DFT-LDA run on alpha-Sn, point defect V_{Sn}^×, 32 atoms per supercell, pure elements as reference (remark: doubtful: it includes the strain energy of another functional's geometry) finished: formation energy = 2.34 eV [observed: Sn (I41/amd): vacancy formation energy 0.5 eV (polycrystal, cast sample, positron annihilation)]
PET-OMat-S (machine-learned potential) run on Ni4InSb [P-6m2], neutral Ni vacancy (next to 2 In, 6 Ni and 3 Sb), 36-atom cell, from the pure elements finished: formation energy = -0.22 eV